Relaxed structures from a DFT study of these cases:
- a regular Si-Si bond with added H and F near the interface of SiO2 on Si(001) (model 3)
- a regular Si-Si bond near the interface of SiO2 on Si(001) (model 3)

They can include metastable forms and reference structures, such as a clean host or a free molecule. Learned potentials proposed many of the starting structures, and made any amorphous part.

A periodic cell (FH7O69Si133, charge +1, net moment 1 μB), relaxed in r2SCAN:
210
Lattice="10.8886 0 0 0 10.8886 0 0.5359 0.1607 30.0152" pbc="T T T"
O 8.326 2.73 0.248
O 2.839 8.212 0.153
Si 4.404 4.095 0.604
Si 1.695 7.116 0.611
Si 3.955 9.334 0.627
Si 1.291 1.272 0.67
Si 9.164 9.084 0.747
Si 7.267 1.572 0.76
Si 7.462 7.386 0.771
Si 9.431 3.786 0.875
Si 2.849 5.421 1.836
Si 5.596 8.23 1.943
Si 2.843 0.056 1.954
Si 5.675 2.767 2.034
Si 8.319 5.535 1.983
Si 0.115 8.212 1.97
Si 8.331 10.857 2.076
Si 0.065 2.608 2.161
Si 4.235 1.403 3.318
Si 1.502 4.102 3.296
Si 4.235 6.784 3.253
Si 1.469 9.594 3.334
Si 6.968 4.179 3.384
Si 9.726 6.809 3.373
Si 6.863 9.595 3.394
Si 9.649 1.28 3.514
Si 2.87 8.185 4.619
Si 5.552 0.072 4.748
Si 2.873 2.771 4.673
Si 8.303 2.769 4.735
Si 0.182 5.456 4.716
Si 5.567 5.498 4.714
Si 8.3 8.202 4.676
Si 0.17 10.874 4.814
Si 1.53 6.852 6.043
Si 4.195 9.553 6.042
Si 1.532 1.415 6.079
Si 6.928 1.433 6.091
Si 4.215 4.13 6.062
Si 9.689 4.117 6.073
Si 6.943 6.862 6.058
Si 9.643 9.533 6.097
Si 2.883 0.047 7.429
Si 8.302 0.058 7.43
Si 0.153 2.762 7.429
Si 5.58 2.795 7.437
Si 2.872 5.502 7.424
Si 8.315 5.498 7.404
Si 0.149 8.192 7.415
Si 5.582 8.231 7.412
Si 4.25 1.419 8.792
Si 9.67 1.417 8.796
Si 1.505 4.131 8.773
Si 6.956 4.155 8.781
Si 4.232 6.873 8.783
Si 9.669 6.856 8.773
Si 1.491 9.588 8.763
Si 6.928 9.601 8.786
Si 11.04 0.058 10.142
Si 2.875 2.778 10.126
Si 8.31 2.795 10.149
Si 5.608 5.523 10.135
Si 11.023 5.488 10.112
Si 8.309 8.242 10.115
Si 2.861 8.253 10.121
Si 5.616 0.094 10.178
Si 1.494 6.857 11.435
Si 1.529 1.415 11.498
Si 4.242 4.146 11.465
Si 9.663 4.165 11.504
Si 6.96 6.9 11.492
Si 4.199 9.644 11.491
Si 9.662 9.6 11.488
Si 6.989 1.457 11.569
Si 11.102 2.833 12.813
Si 2.895 5.544 12.776
Si 10.989 8.174 12.781
Si 5.598 8.312 12.795
Si 2.871 0.1 12.925
Si 8.394 0.083 12.934
Si 5.556 2.808 12.885
Si 8.303 5.532 12.869
Si 4.223 6.954 14.101
Si 1.479 9.477 14.115
Si 9.684 1.638 14.22
Si 1.574 4.196 14.159
Si 6.866 4.236 14.212
Si 9.656 6.897 14.237
Si 6.902 9.669 14.207
Si 4.227 1.476 14.327
Si 8.24 2.887 15.521
Si 11.086 5.53 15.509
Si 5.536 5.668 15.505
Si 2.852 8.204 15.525
Si 8.182 8.228 15.515
O 10.716 1.101 15.632
Si 5.601 0.115 15.674
Si 2.918 2.935 15.66
Si 0.328 10.326 15.919
Si 9.901 3.964 16.747
O 1.925 2.169 16.767
Si 7.283 1.26 16.937
Si 4.079 4.555 16.903
Si 1.751 6.615 16.891
Si 6.745 7.085 16.863
Si 4.092 9.65 16.868
H 1.371 10.518 16.946
Si 0.329 2.104 17.007
Si 9.256 9.62 16.997
O 8.373 10.973 17.346
O 2.885 5.561 17.455
H 3.251 10.576 17.678
H 9.545 4.296 18.128
O 0.959 7.282 18.15
O 6.892 2.182 18.239
O 4.981 4.02 18.155
O 10.887 1.255 18.345
Si 5.448 8.452 18.302
O 9.685 8.835 18.368
Si 6.293 3.517 18.962
O 7.396 4.729 19.095
Si 10.559 7.642 19.052
O 6.083 9.741 19.127
O 9.642 6.304 19.24
O 4.756 7.466 19.412
F 7.412 7.323 19.697
Si 8.188 5.936 19.846
Si 10.876 1.286 19.985
O 0.759 2.637 20.385
O 5.828 3.094 20.433
O 9.342 1.296 20.524
O 11.092 8.182 20.471
O 4.708 0.677 20.628
Si 5.747 10.319 20.619
O 0.692 10.824 20.575
O 3.275 2.829 21.026
Si 4.729 7.551 21.041
Si 4.733 2.193 21.222
O 7.092 10.913 21.248
O 1.705 4.948 21.294
Si 1.788 3.319 21.439
O 8.245 5.691 21.426
Si 10.975 9.527 21.367
O 3.21 7.202 21.459
O 5.126 9.073 21.459
Si 8.609 0.337 21.625
O 9.409 9.82 21.65
O 5.745 6.5 21.738
Si 2.406 6.053 22.257
Si 7.033 5.879 22.502
O 5.207 2.228 22.767
O 0.811 9.244 22.778
O 1.336 2.798 22.897
O 8.649 1.052 23.063
O 6.74 4.403 23.052
O 3.501 5.218 23.113
O 1.354 6.725 23.274
H 1.614 3.247 23.703
O 7.494 6.885 23.675
Si 5.979 3.203 23.809
Si 0.633 8.047 23.868
O 9.964 7.697 24.085
Si 8.062 1.105 24.565
O 7.006 2.323 24.681
Si 3.777 5.005 24.682
O 4.926 3.889 24.816
Si 8.629 7.156 24.803
O 7.316 10.589 24.901
O 2.419 4.348 25.276
O 4.166 6.422 25.342
O 1.271 8.504 25.268
O 8.903 5.734 25.541
O 9.306 1.403 25.551
O 5.537 8.699 25.736
H 2.785 10.485 25.733
O 8.097 8.266 25.865
Si 6.97 9.433 25.986
O 0.74 2.617 26.218
Si 4.585 7.566 26.417
Si 2.122 9.342 26.368
Si 1.989 3.555 26.619
Si 10.136 2.173 26.697
Si 9.045 5.149 27.042
O 3.252 8.313 26.958
O 9.364 3.554 27.08
O 3.214 2.664 27.169
O 5.432 4.128 27.427
O 6.95 10.16 27.438
O 1.124 9.903 27.522
O 5.4 6.802 27.598
O 5.389 1.429 27.73
O 1.669 4.682 27.718
O 10.255 5.997 27.731
O 7.672 5.42 27.837
O 10.335 1.106 27.903
Si 4.614 2.829 27.956
Si 6.092 5.435 28.131
Si 6.171 0.225 28.487
Si 0.629 5.513 28.619
Si 11.054 10.691 28.563
O 9.956 9.663 29.175
O 1.432 6.741 29.291
O 5.115 10.195 29.301
H 7.713 7.323 29.351
O 7.235 0.93 29.473
O 4.377 3.142 29.538
H 2.322 2.36 29.662
O 10.937 4.49 29.709
O 5.837 5.324 29.735
O 0.994 0.274 29.869

A periodic cell (FH7O69Si133, charge +1, net moment 1 μB), relaxed in r2SCAN:
210
Lattice="10.8886 0 0 0 10.8886 0 0.5359 0.1607 30.0152" pbc="T T T"
O 2.811 8.18 0.14
O 8.333 2.689 0.232
Si 4.39 4.092 0.625
Si 1.654 7.092 0.575
Si 3.93 9.306 0.592
Si 1.276 1.264 0.7
Si 7.249 1.56 0.746
Si 7.441 7.35 0.706
Si 9.123 9.076 0.679
Si 9.451 3.761 0.795
Si 2.806 5.394 1.829
Si 2.827 0.012 1.945
Si 8.315 5.498 1.919
Si 0.069 8.19 1.931
Si 5.575 8.181 1.896
Si 5.668 2.746 2.039
Si 8.294 10.813 2.056
Si 0.059 2.613 2.155
Si 4.216 6.739 3.21
Si 4.227 1.35 3.294
Si 1.488 4.07 3.298
Si 6.986 4.136 3.349
Si 9.704 6.758 3.328
Si 1.448 9.536 3.294
Si 6.835 9.529 3.361
Si 9.632 1.236 3.456
Si 2.839 8.115 4.592
Si 8.261 8.119 4.648
Si 2.848 2.698 4.657
Si 8.285 2.696 4.71
Si 0.145 5.4 4.704
Si 5.547 5.433 4.667
Si 5.522 10.884 4.728
Si 0.133 10.804 4.766
Si 1.492 1.325 6.032
Si 9.669 4.023 6.047
Si 4.21 4.053 6.013
Si 1.51 6.774 6.015
Si 6.91 6.765 6.028
Si 9.62 9.445 6.042
Si 4.162 9.466 6.011
Si 6.913 1.343 6.054
Si 5.552 2.699 7.396
Si 11.009 2.65 7.413
Si 2.853 5.403 7.387
Si 8.269 5.372 7.376
Si 5.532 8.115 7.386
Si 10.997 8.095 7.382
Si 2.816 10.823 7.388
Si 8.277 10.833 7.392
Si 4.188 1.313 8.699
Si 1.499 4.018 8.721
Si 9.636 6.722 8.71
Si 1.443 9.466 8.743
Si 6.906 9.464 8.723
Si 9.645 1.275 8.768
Si 6.929 4.017 8.767
Si 4.192 6.754 8.775
Si 10.994 5.353 10.047
Si 5.532 10.841 10.04
Si 8.269 2.615 10.133
Si 2.85 2.652 10.086
Si 5.575 5.387 10.125
Si 2.78 8.108 10.12
Si 8.267 8.073 10.062
Si 10.993 10.799 10.152
Si 4.214 3.998 11.447
Si 9.684 3.986 11.418
Si 1.403 6.698 11.442
Si 4.163 9.527 11.395
Si 6.866 1.233 11.461
Si 1.514 1.29 11.457
Si 6.946 6.741 11.479
Si 9.601 9.392 11.454
Si 5.517 8.177 12.711
Si 5.539 2.617 12.833
Si 11.053 2.654 12.792
Si 8.341 5.317 12.793
Si 2.818 5.361 12.753
Si 10.89 7.986 12.845
Si 8.18 10.688 12.799
Si 2.872 10.853 12.859
Si 9.588 1.244 13.956
Si 4.171 6.8 14
Si 1.473 9.366 14.026
Si 6.959 3.965 14.114
Si 1.539 4.018 14.178
Si 4.23 1.322 14.309
Si 9.564 6.617 14.336
Si 6.811 9.364 14.265
Si 5.832 5.698 15.219
Si 10.773 10.563 15.186
Si 8.377 2.587 15.427
Si 7.543 7.384 15.444
Si 2.828 8.102 15.45
Si 11.101 5.322 15.621
H 9.781 9.542 15.623
Si 3.076 2.927 15.654
Si 5.599 10.85 15.682
O 0.625 0.419 16.418
Si 10.093 3.525 16.72
Si 4.356 4.657 16.747
Si 3.991 9.574 16.841
Si 7.303 1.151 16.93
Si 1.836 6.533 16.892
O 2.27 2.333 16.984
Si 0.736 1.812 17.228
O 3.119 5.589 17.299
O 8.405 10.913 17.439
H 3.009 10.5 17.468
Si 7.292 7.711 17.742
O 5.149 4.086 18.038
H 9.61 3.894 18.066
O 10.205 8.903 18.094
O 6.886 2.112 18.189
Si 8.674 9.476 18.157
O 1.256 7.154 18.288
Si 5.319 8.686 18.517
O 0.408 1.367 18.729
Si 6.405 3.508 18.873
O 7.594 4.628 18.935
Si 10.797 7.674 19.015
O 9.76 6.407 19.075
Si 8.155 6.13 19.296
O 5.761 10.053 19.335
O 4.701 7.648 19.623
F 8.475 9.716 19.718
Si 10.973 1.324 20.296
O 5.883 3.188 20.355
O 11.091 8.261 20.494
O 9.378 1.218 20.614
O 0.674 2.695 20.869
O 7.917 6.366 20.886
Si 5.64 10.509 20.895
O 0.771 10.86 20.888
O 4.675 0.903 20.998
O 3.309 3.109 21.015
Si 4.591 7.741 21.244
Si 4.764 2.488 21.294
O 1.618 5.044 21.52
Si 11.021 9.516 21.534
O 7.074 10.92 21.493
O 3.076 7.34 21.63
Si 1.855 3.429 21.668
O 4.974 9.255 21.689
Si 8.637 0.31 21.753
O 5.594 6.704 21.963
O 9.497 9.841 21.99
Si 7.09 6.184 22.268
Si 2.385 6.126 22.439
O 5.255 2.724 22.819
O 7.102 4.635 22.754
O 0.948 9.145 22.87
O 8.708 1.156 23.122
O 1.715 2.857 23.167
O 3.561 5.292 23.176
O 7.702 7.09 23.459
O 1.426 6.693 23.601
Si 6.268 3.618 23.707
H 2.211 3.256 23.889
Si 0.735 8.077 24.058
O 10.075 7.766 24.293
Si 8.065 1.276 24.581
O 7.181 2.633 24.605
Si 3.965 5.177 24.724
O 5.427 4.513 24.765
Si 8.631 7.285 24.763
O 7.175 10.838 24.932
O 2.824 4.196 25.345
O 3.989 6.627 25.419
O 1.365 8.637 25.419
O 8.735 5.859 25.549
O 9.29 1.427 25.625
O 8.043 8.438 25.745
O 5.495 8.814 25.725
Si 6.916 9.584 25.931
H 2.844 10.654 25.86
O 0.756 2.696 26.142
Si 4.567 7.706 26.473
Si 2.193 9.505 26.494
Si 2.03 3.572 26.602
Si 10.168 2.258 26.68
O 9.386 3.643 27.016
Si 8.96 5.21 27.01
O 3.323 8.508 27.133
O 3.075 2.612 27.372
O 5.237 4.168 27.446
O 6.933 10.203 27.434
O 1.601 4.81 27.54
O 5.409 6.855 27.582
O 1.176 10.046 27.635
O 5.351 1.456 27.728
O 10.146 6.063 27.748
O 7.581 5.333 27.836
O 10.393 1.247 27.94
Si 4.535 2.818 28.019
Si 6.004 5.444 28.112
Si 6.133 0.245 28.474
Si 0.569 5.535 28.537
Si 11.02 10.793 28.605
O 9.898 9.73 29.128
O 1.383 6.727 29.264
H 7.682 7.276 29.292
O 5.082 10.2 29.285
O 7.192 0.94 29.469
O 4.388 3.086 29.616
O 10.946 4.434 29.602
H 2.313 2.294 29.651
O 5.761 5.339 29.725
O 0.857 0.304 29.998

A periodic cell (FH7O69Si133, charge +1, net moment 1 μB), relaxed in r2SCAN:
210
Lattice="10.8886 0 0 0 10.8886 0 0.5359 0.1607 30.0152" pbc="T T T"
O 2.818 8.212 0.143
O 8.313 2.727 0.245
Si 4.385 4.087 0.625
Si 1.672 7.117 0.6
Si 3.937 9.333 0.613
Si 1.278 1.279 0.68
Si 9.143 9.082 0.735
Si 7.254 1.573 0.768
Si 7.443 7.384 0.759
Si 9.421 3.788 0.857
Si 2.821 5.418 1.829
Si 2.83 0.053 1.947
Si 5.575 8.226 1.927
Si 5.662 2.76 2.044
Si 8.303 5.532 1.966
Si 0.092 8.209 1.959
Si 8.312 10.849 2.069
Si 0.051 2.62 2.156
Si 4.214 6.778 3.235
Si 4.218 1.394 3.317
Si 1.483 4.103 3.296
Si 1.449 9.587 3.319
Si 6.959 4.176 3.376
Si 9.706 6.802 3.362
Si 6.841 9.588 3.382
Si 9.631 1.274 3.495
Si 2.845 8.173 4.6
Si 5.53 0.057 4.741
Si 2.85 2.761 4.665
Si 8.285 2.755 4.72
Si 0.157 5.448 4.71
Si 5.544 5.49 4.694
Si 8.275 8.192 4.661
Si 0.142 10.863 4.793
Si 4.197 4.122 6.046
Si 1.51 6.841 6.03
Si 6.917 6.851 6.038
Si 4.165 9.537 6.024
Si 1.496 1.401 6.056
Si 6.909 1.42 6.076
Si 9.667 4.096 6.059
Si 9.62 9.52 6.081
Si 8.277 0.04 7.415
Si 11.016 2.741 7.42
Si 5.557 2.781 7.416
Si 2.851 5.489 7.409
Si 8.282 5.474 7.373
Si 5.549 8.211 7.392
Si 11.011 8.172 7.399
Si 2.834 10.912 7.395
Si 4.192 1.403 8.733
Si 9.643 6.815 8.737
Si 9.641 1.396 8.787
Si 1.488 4.112 8.754
Si 6.931 4.142 8.763
Si 4.208 6.857 8.777
Si 1.461 9.563 8.751
Si 6.893 9.58 8.758
Si 5.535 0.076 10.105
Si 2.857 2.757 10.104
Si 8.28 2.784 10.132
Si 5.582 5.5 10.129
Si 10.995 5.454 10.088
Si 2.829 8.229 10.119
Si 8.27 8.189 10.061
Si 11.009 10.916 10.13
Si 1.462 6.814 11.421
Si 9.605 9.537 11.426
Si 1.509 1.398 11.468
Si 6.869 1.451 11.468
Si 4.217 4.123 11.464
Si 9.664 4.128 11.5
Si 6.944 6.869 11.483
Si 4.17 9.633 11.475
Si 10.938 8.122 12.749
Si 8.222 10.92 12.729
Si 11.068 2.762 12.817
Si 2.846 5.486 12.779
Si 5.567 8.287 12.768
Si 2.837 0.091 12.909
Si 5.537 2.805 12.899
Si 8.308 5.503 12.857
Si 9.614 1.368 14.026
Si 4.199 6.921 14.059
Si 1.404 9.465 14.057
Si 1.547 4.124 14.193
Si 6.942 4.179 14.231
Si 6.871 9.652 14.17
Si 4.193 1.475 14.344
Si 9.655 6.844 14.262
Si 10.781 10.694 15.333
Si 8.344 2.711 15.448
Si 5.658 5.749 15.448
Si 2.788 8.192 15.437
Si 8.253 8.304 15.493
Si 11.083 5.457 15.563
Si 5.588 0.113 15.661
Si 3.049 3.059 15.724
O 1.07 0.801 16.184
H 1.868 0.312 16.512
Si 10.028 3.716 16.718
Si 6.731 7.248 16.819
Si 4.007 9.646 16.777
Si 7.275 1.267 16.943
Si 4.222 4.7 16.862
Si 1.778 6.62 16.866
Si 9.319 9.775 16.924
O 2.295 2.613 17.191
Si 0.756 2.122 17.285
O 8.339 0.105 17.447
O 2.999 5.665 17.404
H 3.028 10.588 17.453
H 9.595 4.035 18.097
O 5.047 4.138 18.148
O 6.896 2.248 18.2
O 1.069 7.295 18.164
O 9.919 8.983 18.226
Si 5.364 8.533 18.286
O 11.205 1.259 18.565
Si 6.347 3.594 18.936
O 7.475 4.787 19.046
Si 10.645 7.735 18.987
O 9.664 6.43 19.122
O 6.005 9.824 19.088
O 4.733 7.529 19.411
F 7.42 7.395 19.612
Si 8.235 6.03 19.77
Si 10.986 1.309 20.18
O 5.886 3.167 20.41
O 11.13 8.244 20.437
O 4.742 0.756 20.642
O 9.408 1.277 20.551
O 0.768 2.693 20.616
Si 5.752 10.379 20.602
O 0.778 10.86 20.803
O 3.335 2.912 21.041
Si 4.752 7.608 21.042
Si 4.796 2.277 21.219
O 7.133 10.927 21.19
O 1.757 5.004 21.379
O 8.302 5.805 21.357
Si 11.003 9.513 21.438
O 3.248 7.264 21.518
O 5.152 9.131 21.452
Si 8.639 0.317 21.623
Si 1.878 3.385 21.566
O 5.791 6.553 21.696
O 9.424 9.791 21.666
Si 2.481 6.099 22.328
Si 7.094 5.944 22.448
O 5.287 2.305 22.759
O 0.81 9.182 22.845
O 6.836 4.459 22.997
O 8.671 1.025 23.061
O 1.54 2.866 23.05
O 3.604 5.262 23.144
O 1.447 6.72 23.392
O 7.529 6.942 23.638
H 1.828 3.341 23.839
Si 6.08 3.274 23.789
Si 0.665 8.014 23.96
O 10.008 7.621 24.16
Si 8.098 1.117 24.565
O 7.1 2.383 24.658
Si 3.864 5.033 24.715
O 5.056 3.963 24.824
Si 8.621 7.155 24.82
O 7.309 10.63 24.918
O 2.517 4.334 25.291
O 4.189 6.451 25.394
O 1.276 8.513 25.354
O 9.356 1.382 25.542
O 8.799 5.72 25.559
O 5.549 8.725 25.756
H 2.806 10.493 25.771
O 8.107 8.294 25.858
Si 6.981 9.46 25.995
O 0.756 2.649 26.212
Si 2.15 9.358 26.428
Si 4.615 7.594 26.463
Si 2.017 3.563 26.627
Si 10.162 2.176 26.69
Si 9.021 5.128 27.048
O 3.286 8.337 27.016
O 9.356 3.539 27.063
O 3.212 2.648 27.198
O 5.398 4.153 27.452
O 6.967 10.171 27.452
O 5.447 6.827 27.63
O 1.164 9.926 27.585
O 5.404 1.443 27.727
O 1.687 4.704 27.707
O 10.252 5.984 27.688
O 10.364 1.122 27.905
O 7.676 5.373 27.899
Si 4.614 2.829 27.976
Si 6.092 5.438 28.167
Si 6.167 0.23 28.491
Si 0.619 5.516 28.598
Si 11.05 10.703 28.588
O 9.937 9.669 29.164
O 1.401 6.749 29.281
H 7.695 7.326 29.338
O 5.096 10.198 29.286
O 7.221 0.927 29.487
H 2.301 2.338 29.642
O 4.377 3.124 29.559
O 10.916 4.484 29.675
O 5.816 5.326 29.765
O 0.943 0.279 29.925

A periodic cell (FH7O69Si133), relaxed in r2SCAN:
210
Lattice="10.8886 0 0 0 10.8886 0 0.5359 0.1607 30.0152" pbc="T T T"
O 2.8 8.186 0.139
O 8.312 2.699 0.238
Si 4.391 4.1 0.631
Si 1.642 7.095 0.588
Si 3.919 9.309 0.614
Si 1.271 1.296 0.708
Si 9.131 9.095 0.737
Si 7.24 1.559 0.767
Si 9.423 3.774 0.822
Si 7.442 7.375 0.757
Si 2.808 5.408 1.836
Si 5.569 8.209 1.931
Si 2.822 0.036 1.95
Si 8.317 5.52 1.958
Si 0.084 8.204 1.958
Si 5.673 2.77 2.052
Si 8.295 10.842 2.088
Si 0.038 2.628 2.171
Si 4.215 6.761 3.247
Si 4.221 1.383 3.317
Si 1.484 4.091 3.318
Si 1.455 9.568 3.328
Si 6.983 4.164 3.389
Si 9.71 6.789 3.368
Si 6.836 9.564 3.4
Si 9.628 1.267 3.506
Si 2.852 8.156 4.62
Si 2.856 2.739 4.683
Si 8.294 2.74 4.748
Si 0.161 5.438 4.732
Si 5.557 5.471 4.707
Si 8.278 8.168 4.683
Si 5.53 0.043 4.756
Si 0.151 10.85 4.797
Si 1.504 1.376 6.081
Si 6.918 1.396 6.098
Si 4.213 4.097 6.062
Si 9.68 4.077 6.092
Si 1.522 6.822 6.054
Si 6.927 6.821 6.071
Si 4.174 9.517 6.051
Si 9.642 9.501 6.091
Si 5.568 2.755 7.442
Si 8.296 5.443 7.421
Si 2.87 5.466 7.43
Si 0.136 8.153 7.426
Si 5.56 8.185 7.425
Si 2.84 10.885 7.43
Si 8.306 10.908 7.429
Si 0.143 2.719 7.454
Si 4.207 1.375 8.763
Si 9.657 1.37 8.827
Si 1.512 4.091 8.782
Si 6.944 4.097 8.812
Si 4.223 6.82 8.819
Si 9.667 6.793 8.776
Si 1.478 9.526 8.797
Si 6.938 9.548 8.768
Si 2.881 2.741 10.14
Si 11.03 5.436 10.127
Si 8.287 8.155 10.109
Si 5.589 10.934 10.099
Si 8.294 2.741 10.197
Si 5.599 5.461 10.178
Si 2.845 8.184 10.176
Si 11.02 10.879 10.173
Si 1.532 1.372 11.486
Si 6.879 1.385 11.536
Si 4.242 4.089 11.531
Si 9.683 4.125 11.531
Si 1.483 6.769 11.513
Si 6.97 6.82 11.54
Si 9.62 9.495 11.486
Si 4.269 9.581 11.461
Si 2.971 0.075 12.831
Si 11.066 2.737 12.824
Si 10.948 8.094 12.835
Si 5.595 8.223 12.837
Si 8.203 10.825 12.815
Si 2.891 5.445 12.884
Si 8.346 5.491 12.941
Si 5.571 2.771 12.971
Si 1.588 9.455 13.929
Si 9.573 1.365 14.011
Si 1.548 4.056 14.238
Si 4.256 6.883 14.197
Si 6.979 4.151 14.318
Si 6.899 9.512 14.311
Si 4.223 1.413 14.385
Si 9.643 6.839 14.412
Si 11.068 10.84 15.059
Si 8.372 2.674 15.537
Si 2.769 8.178 15.488
Si 11.077 5.379 15.611
Si 5.707 5.685 15.61
Si 5.577 10.892 15.702
Si 3.009 2.938 15.771
Si 8.159 8.154 15.788
F 10.39 9.726 16.008
O 1.01 0.867 16.086
Si 10.091 3.63 16.811
Si 7.258 1.169 16.948
Si 4.176 4.598 16.857
Si 1.749 6.565 16.902
Si 3.932 9.631 16.858
Si 0.781 1.963 17.261
O 2.298 2.559 17.257
Si 6.735 7.03 17.266
O 3.001 5.625 17.389
O 8.415 0.131 17.495
H 3.022 10.583 17.552
Si 8.711 9.416 17.673
O 6.694 2.025 18.215
O 4.968 4.039 18.169
H 9.662 4.016 18.168
O 1.064 7.144 18.263
Si 5.208 8.483 18.39
O 10.115 9.031 18.42
O 0.339 1.164 18.587
H 7.755 8.945 18.708
Si 6.254 3.415 18.912
O 7.514 4.446 18.966
O 9.495 6.46 18.955
Si 7.918 6.028 19.145
Si 10.636 7.628 19.057
O 5.719 9.823 19.226
O 4.627 7.476 19.555
Si 10.908 1.132 20.163
O 5.78 3.088 20.405
O 9.308 1.038 20.474
O 11.066 7.988 20.58
O 7.663 6.35 20.733
O 0.61 2.499 20.765
Si 5.559 10.341 20.754
O 0.695 10.67 20.776
O 4.624 0.755 20.883
O 3.202 2.919 21.057
Si 4.47 7.611 21.167
Si 4.671 2.32 21.286
O 7.021 10.731 21.298
O 1.511 4.89 21.464
O 2.951 7.208 21.535
Si 10.941 9.346 21.464
Si 8.561 0.141 21.613
Si 1.727 3.271 21.63
O 4.853 9.135 21.586
O 9.357 9.622 21.708
O 5.442 6.611 21.975
Si 6.956 6.096 22.175
Si 2.263 6.004 22.366
O 6.979 4.532 22.626
O 5.181 2.527 22.811
O 0.799 9.119 22.873
O 8.659 0.923 23.016
O 1.504 2.757 23.142
O 3.435 5.191 23.134
O 7.625 6.956 23.376
O 1.297 6.616 23.502
Si 6.201 3.499 23.614
H 1.981 3.176 23.866
Si 0.624 7.991 24.015
O 9.961 7.694 24.234
Si 8.068 1.185 24.488
O 7.205 2.555 24.458
O 5.355 4.385 24.675
Si 3.912 5.1 24.664
Si 8.524 7.187 24.701
O 7.162 10.788 24.927
O 2.765 4.167 25.34
O 4.013 6.565 25.327
O 1.267 8.503 25.389
O 9.326 1.408 25.482
O 8.665 5.78 25.509
O 7.928 8.342 25.678
O 5.414 8.818 25.726
H 2.763 10.514 25.778
Si 6.863 9.538 25.926
O 0.748 2.672 26.166
Si 4.525 7.644 26.424
Si 2.108 9.386 26.45
Si 10.14 2.209 26.621
Si 2.028 3.539 26.631
O 9.328 3.577 26.962
Si 8.944 5.157 26.978
O 3.238 8.382 27.077
O 3.099 2.579 27.363
O 5.266 4.131 27.421
O 6.924 10.16 27.427
O 5.393 6.81 27.521
O 1.629 4.766 27.594
O 1.112 9.968 27.586
O 5.373 1.428 27.73
O 10.17 5.998 27.66
O 7.59 5.328 27.84
O 10.319 1.166 27.856
Si 4.559 2.792 28.02
Si 6.005 5.422 28.096
Si 6.145 0.213 28.488
Si 0.561 5.517 28.541
Si 11.004 10.765 28.577
O 9.903 9.728 29.174
O 1.349 6.724 29.276
H 7.694 7.295 29.338
O 5.082 10.175 29.288
O 7.201 0.91 29.485
O 4.42 3.081 29.61
O 10.89 4.441 29.6
H 2.329 2.39 29.723
O 5.743 5.345 29.702
O 0.907 0.36 29.898
